Calculated properties

With PBE0-D3(BJ)/SMD//B3LYP-D4 with no outer waters and a literature proton hydration energy, we obtain for the aqueous equilibrium [MoO2(C6H4O2)(OH)(H2O)]⁻ ⇌ [MoO3(C6H4O2)]²⁻ + H2O + H⁺ (ligand, in any protonation state: catecholate) (remark: the same calculation in ωB97M-V/SMD missed its lab check; the method's mean absolute error on like measurements is 4.1 log units) a negative base-10 logarithm of the acid dissociation constant at 25 °C of 8.4. With ωB97M-V/SMD//B3LYP-D4 with no outer waters and a literature proton hydration energy, we obtain for the acid dissociation [WO(OH)2(H2O)3]²⁺ ⇌ [WO2(OH)(H2O)3]⁺ + H⁺ in water (remark: this method missed its lab check; the method's mean absolute error on like measurements is 4.1 log units) a negative base-10 logarithm of the acid dissociation constant at 25 °C of -14.4 and a standard molar Gibbs energy of reaction at 25 °C of -82.1 kJ mol⁻¹.